gallium(II) sulfide, two-dimensional crystal, in the GaSe lattice by HSE06@PBE -> electron affinity 4.5 eV
Se1 Te1 W1, two-dimensional crystal, strained -1.2% along both in-plane axes by r²SCAN+rVV10 -> electron affinity 3.5 eV